First-principles data

r2SCAN meta-GGA predicts that an O vacancy decorated with H and F near the interface of amorphous Al2O3 on amorphous InGaZnO4 (in the amorphous InGaZnO4, 2.4 Å away from interface 1) (remark: one site in one model; a nearby site is lower; a lower state of another sort isn't counted; a lower structure may be missing; not checked against measurements) has a reaction energy of passivation referenced to H2 and F2 molecules (exothermic < 0), Fermi level at amorphous InGaZnO4 mid-gap of -5.80 eV and a passivation reaction energy (negative if exothermic) from HF (Fermi level at mid-gap of amorphous InGaZnO4) of -2.98 eV.
r²SCAN+rVV10 gives SiCl2 adsorbed on bare Ir(111) (coverage 0.98 per nm², intact) (remark: this method missed its lab check; a lower site may have been missed; at best metastable, as a reacted form is lower in r2SCAN+rVV10) a ΔE_ads (negative means binding) of -3.99 eV.
B2GP-PLYP-D3(BJ)//ωB97X-D3(BJ) gives the gas-phase dissociative electron attachment e⁻ + HfCp(NH2)3 → HfCp(NH2)2 + NH2⁻ (remark: not checked against measurements) a 0 K thermochemical limit for the reaction of 3.75 eV.
r²SCAN+rVV10 with HSE06 band edges + a hydrogenic model with r²SCAN's band mass gives a copper interstitial defect (Cu_i) in hexagonal MoTe2 (growth conditions chosen to minimise the dopant's formation energy, Cu chemical potential 0 eV referenced to the element) (remark: a lower state may be missing; not converged with the cell's size; not checked against measurements) a defect formation energy of the 0 charge state for E_F at the valence band edge of 1.50 eV.
HSE06 hybrid DFT gives O-deficient site (V_O) with added H close to the a-Al2O3/a-In3GaZn2O8 interface (in the amorphous Al2O3, 0.4 Å away from interface 2) (remark: one site in one model; the passivant doesn't stay bonded at the defect; a nearby site is lower; a lower state of another sort isn't counted; includes a wider rearrangement of the stack; its depth differs with its charge; this method missed its lab check) a +3/+1 CTL referenced to the VBM of amorphous In3GaZn2O8 of 2.22 eV.
r2SCAN meta-GGA gives O-deficient site (V_O) with added N close to the a-Al2O3/a-InGaZn4O7 interface (in the amorphous Al2O3, 5.2 Å away from interface 1) (remark: one site in one model; a metastable level in HSE06; the same calculation in HSE06 missed its lab check) a +1/0 CTL referenced to the VBM of amorphous InGaZn4O7 of 1.06 eV and a 0/-1 CTL referenced to the VBM of amorphous InGaZn4O7 of 1.26 eV.
rev-vdW-DF2//r²SCAN+rVV10 gives the reaction O-H* + AlMe2(OiPr) → O-AlMe2* + iPrOH (AlMe2(OiPr) = isopropoxodimethylaluminium) at a full inhibitor layer of acetic acid (bound by AcOH + OH* → C2H3O2* + H2O; 5.4 per nm²) on non-crystalline Al2O3 with 7.2 surface OH groups per square nanometer (1.11 nm² of surface per supercell) (remark: not checked against measurements; one patch of a glass that a learned potential made; the reference layer relaxed to a lower form; the slab has a lower form) an E_TS − E(separated reactants) of 1.36 eV, an energy barrier with respect to the adsorbed state of 2.64 eV, a change in transition-state energy on inhibition, inhibited minus uninhibited, most favourable site on each surface of 3.51 eV, an E(adsorbed products) − E(separated reactants) of 0.94 eV and a reaction energy to the fully separated products, referenced to the separated reactants of 0.71 eV.
r²SCAN with semicore states gives a Ga atom (bonded to 5 O at 1.84 to 2.15 Å) in amorphous form of InGaZnO4 (defect-free quenched configuration #7) (remark: such values missed their lab check; a learned potential made the glass) a nuclear quadrupole coupling constant C_Q of ⁷¹Ga of 15.3 MHz.
r²SCAN + Boltzmann transport with a constant mean free path predicts that AlSrGe (space group No. 187) (crystal structure from r2SCAN) (remark: not checked against measurements; the lattice has imaginary phonons at 295 K in one or more functionals) has a transverse ordinary magnetoresistance Δρ/ρ_0 (three-axis mean, B × mean free path = 100 T·nm) of 0.49 %, a transverse ordinary magnetoresistance Δρ/ρ_0 (three-axis mean, B × mean free path = 1000 T·nm) of 23 %, a longitudinal Lorentz-force magnetoresistance Δρ/ρ_0 (three-axis mean, B × mean free path = 100 T nm) of 0.25 % and a longitudinal Lorentz-force magnetoresistance Δρ/ρ_0 (three-axis mean, B × mean free path = 1000 T nm) of 12 %.
r²SCAN+rVV10 predicts that the reaction [C2H3O2]* + Hf(MeCp)2Me(OMe) → Me* + [C2H3O2]Hf(MeCp)2(OMe) (Hf(MeCp)2Me(OMe) = methoxo(methyl)bis(methylcyclopentadienyl)hafnium) at a full inhibitor layer of acetic acid (bound by AcOH + NH2* → C2H3O2* + NH3; 4.3 per nm²) on amorphous Si3N4 with surface densities of 4.3 NH2 and 4.3 NH per nm² (1.16 nm² of surface per supercell) (remark: an unconfirmed saddle; one patch of a glass that a learned potential made; the slab has a lower form) has a Bader atomic charge of the Si atom taking part in the reaction, at the transition state of 3.13 e, a Bader atomic charge of the O atom taking part in the reaction, at the transition state of -1.32 e, a Bader atomic charge of the Hf atom taking part in the reaction, at the transition state of 2.32 e and a Bader atomic charge of the C atom taking part in the reaction, at the transition state of -0.67 e.
r2SCAN meta-GGA predicts that an In atom (bonded to 5 O; 3.70 Å from the defect) at interstitial H (charge +1; as a hydroxyl; nearest metals Zn at 2.3 Å, Zn at 2.6 Å, Zn at 2.7 Å, In at 2.8 Å and In at 2.8 Å) in a-In–Ga–Zn–O with cation ratio In:Ga:Zn = 4:2:3 (remark: such values missed their lab check, which had only other elements; a learned potential made the glass) has a C_Q(¹¹⁵In) of 126 MHz and a quadrupole asymmetry parameter η of 0.46.
r2SCAN meta-GGA gives boron interstitial migration in ferroelectric orthorhombic HfO2 (path: the lowest for long-range travel along one line, charge -1) (remark: not checked against measurements) an E_m of 1.21 eV.
optB88-vdW//rev-vdW-DF2 gives ZnCl* + * → Zn* + Cl* on Ni(111), with * a surface site (remark: this method puts whole depositions too far uphill) a reaction energy E_rxn, non-interacting separate adsorbates of -0.19 eV.
DFT (PBEsol) gives perovskite BaTiO3 with 1 Y for Ti and 1 Ta for Ti in 8 formula units (lowest arrangement found, stress-free, space group Cm) (remark: not checked against measurements) a lowest zone-centre optical mode frequency (40-atom cell, LO–TO splitting neglected) of 79 cm^-1 and a frequency of the highest zone-center optical mode (40 atoms per cell, no LO/TO splitting) of 835 cm^-1.
r²SCAN on HSE06 geometries gives Ge on In's site next to N on O's site in bixbyite In2O3 (space group Ia-3) (charge +1, spin 1/2, on the In site with 6 O at a mean 2.18 Å, about C1 symmetry, nucleus: In with 6 O at 2.12 to 2.29 Å, 4.06 Å from the atom with the most spin) (remark: this charge is never the stable one) a Voronoi atomic spin population ρ of -0.001 electrons.
r²SCAN-D4//ωB97X-D3(BJ) predicts that the F-loss channel forming SeF3⁻ in DEA to gaseous SeF4 (remark: not checked against measurements) has a 0 K thermochemical limit for the reaction of 0.90 eV.
HSE06 hybrid DFT gives ruthenium incorporated on the gallium sublattice (Ru_Ga) in CuAu-I ordered GaInAs2 (ordered alloy, ground-state structure in each charge state) (remark: not checked against measurements) a lowest principal value of the elastic dipole tensor for q = +1, E_F = E_VBM (positive = expansive) of -3.0 eV, an intermediate principal value of the force dipole tensor (elastic dipole, positive for dilation of the crystal) in the +1 charge state, E_F at the valence band top of -0.8 eV and a maximum principal elastic dipole, charge +1, E_F − E_VBM = 0 (positive for expansion) of -0.8 eV.
r²SCAN+rVV10 gives a free-standing (10-11) film of 8 cation layers cut from hexagonal (P-3m1) La2O3 (3.9 x 3.9 x 6.1 Å reference cell for hkl, uncovered surfaces) (remark: this method missed its lab check) a deviation of the cation interplanar spacing d_1,2 from its bulk value (planes indexed from the surface, averaged over the two film surfaces) of 1.1 %, a deviation of the cation interplanar spacing d_2,3 from its bulk value (planes indexed from the surface, averaged over the two film surfaces) of -1.3 %, a deviation of the cation interplanar spacing d_3,4 from its bulk value (planes indexed from the surface, averaged over the two film surfaces) of -0.8 % and a deviation of the cation interplanar spacing d_4,5 from its bulk value (planes indexed from the surface, averaged over the two film surfaces) of 0.6 %.
r²SCAN+rVV10 predicts that one Co atom on a free-standing octahedral (1T) HfS2 monolayer missing one S atom from its upper face (adatom arriving from the upper side, at its relaxed position) (remark: this method missed its lab check) has an out-of-plane position relative to the sheet center plane of 1.79 Å.
DFT-LDA gives wurtzite GaN with 16.7% Sc on the cation sublattice ((0001) film, in-plane biaxial strain -2%, a single quasi-random Ga40Sc8N48 configuration) (remark: not checked against measurements) an ε_⊥(0) relative to c at fixed strain of 9.99 and a low-frequency dielectric constant for E ∥ c, clamped cell of 11.33.
PBE0-D3(BJ)//ωB97X-D3(BJ) gives the gas-phase oxidative addition Ru(C2H5)Cp(CO) + CH3OH → RuH(C2H5)(CH3O)Cp(CO) (remark: the same calculation in ωB97M-V missed its lab check on activation energies) a singlet TS enthalpy relative to isolated reactants (T = 298 K) of 89.1 kJ/mol.
PBEsol + Boltzmann transport with a constant mean free path predicts that TaBaSe3 (space group No. 194) (crystal structure from r2SCAN) (remark: the same calculation in r2SCAN missed its lab check; without dispersion, so weakly bound layers or chains may lie too far apart; so anisotropic that a polycrystal's value can lie far from the mean) has a 1/(e·abs(mean R_H)) at 295 K of 0.390 ×10²² cm⁻³ and a ratio of Hall mobility to mean free path (in nm) at 295 K of 3.74 cm2/V·s.
BEEF-vdW on rescaled rev-vdW-DF2 geometries gives antisite Si (Ir site, 0.8 Å deep) in Si-terminated IrSi(011) (axes chosen so that b < a < c) (remark: the same calculation in rev-vdW-DF2 missed its lab check on pure metals; metastable, as the impurity lies lower away from the site) an E_f(Si_Ir) with respect to solid Si and Ir of 1.15 eV.
HSE06 hybrid DFT gives H interstitial close to the Si(001)/Si3N4 interface (1.5 Å from interface 1 in a-Si3N4, bonded to 1 N for q = +1 and to 1 Si for q = -1) (remark: one site in one model; this method missed its lab check) an energy of the +1/-1 charge transition level above the valence-band maximum of silicon of 1.03 eV, a trap level depth E_c − E_t for the +1/-1 transition, relative to E_c of silicon of 0.09 eV, a +1/-1 CTL referenced to the VBM of amorphous Si3N4 of 2.51 eV and an E_C − E_t (+1/-1, a-Si3N4) of 1.93 eV.